Q: What does ωB97M-V//r²SCAN+rVV10 give for the etch step (*Si)2SiF2 + HF(g) → (*Si)SiF3 + *SiH (HF breaking the Si-Si back bond; once the site has reacted with 1 F2) on Si(100)-(2×1), with one F on each dimer atom (1.18 nm² cell) (remark: not checked against measurements)?
A: The E$_{ads}$ of the reactant prior to reaction (more negative = stronger binding) is -0.36 eV and the reaction energy relative to the separated reactants is -1.36 eV.